Calculations on HfPdCdAl (space group F-43m) with HISS yield a density of electronic states g(E) within roughly 0.2 eV on either side of the Fermi level of 0.284 states/eV per atom, a mean carrier speed at the Fermi energy of 8.429 10⁵ m/s, a Hill shear modulus of 25.42 GPa, a Hill-averaged Young's modulus of 71.74 GPa, a single-crystal elastic constant C11 of 145.4 GPa and a single-crystal elastic constant C12 of 128.8 GPa.
With MS2, we obtain for Ba₂HfNbO₆ (space group Fm3̄m) a density of electronic states g(E) within roughly 0.2 eV on either side of the Fermi level of 0.231 states/eV per atom.
With r2SCAN+D4, we obtain for In2SeS (space group P-6m2) (+2% biaxial strain in the (0001) plane, other dimensions held) a hole effective mass (harmonic mean over directions) of 0.262 m_0, a strain energy per atom of 6.457 meV/atom and an average in-plane normal stress (+ tensile, − compressive) of 1.816 GPa.
Calculations on YbFeIn₂ (space group Cmcm) with DFT-HSE06 yield a magnetization M of 0.7 μB per atom.
Calculations on MgScSi₆ (space group P4/mmm) with DFT-PBEsol yield a density of electronic states g(E) within roughly 0.2 eV on either side of the Fermi level of 0.358 states/eV per atom.
With DFT-PBEsol, we obtain for Fe6In2SnSb (space group P-6m2) (no spin) an atomic volume of 15 Å³ per atom.
Calculations on In₅Ga₃Te₄Se₄ (space group P3m1) with HSE06+D3 (remark: doubtful: the cell may not be fully relaxed) yield a calculated band gap E_g of 0.7 eV.
With DFT-r2SCAN, we obtain for BaCuIn (space group C2/m) a ⟨d_NN⟩ (Cu site, 4-fold coordination) of 2.730 Å.
Calculations on Ba₂GeTe₃ (space group P3̄m1) with rVV10 (remark: doubtful: it includes the strain energy of another functional's geometry) yield a formation energy from the elements of -1.2 eV atom⁻¹.
Calculations on Pb₄SnS₃Se₂ (space group I4/mmm) with N12 (remark: without LO-TO splitting) yield a highest-frequency Γ mode without LO–TO splitting of 224 1/cm.
Calculations on Nb₂Mn₃Al (space group Cmmm) with DFT-r2SCAN yield an atomic volume of 15 Å³ per atom.
Calculations on Ba2CuPd3Zn4 (space group C222) with SG4 yield a density of electronic states g(E) within roughly 0.2 eV on either side of the Fermi level of 0.469 states/eV per atom.
Calculations on CaLa₂MnO₆ (space group R3̄) with DFT-PBEsol yield a bulk modulus of 135 GPa.
Calculations on W₃MoO₁₂ (space group I4mm) (-2% equibiaxial strain in (110)) with DFT-HSE06 yield an a-axis lattice constant of 7.455 Å, a c-axis lattice parameter of 7.828 Å, a volumetric mass density of 6.413 g cm⁻³, a mean NN distance of 1.804 Å, a min. O–1NN distance of 1.704 Å and a first-shell O bond distance (max.) of 1.890 Å.
Calculations on TiCr2NbO8 (space group C222) (at 6 GPa) with vdW-DF-cx yield a calculated band gap E_g of 0.0 eV.
With mBEEF, we obtain for Fe₂Rh₅Cu (space group I4/mmm) a magnetization M of 0.0 μB per atom.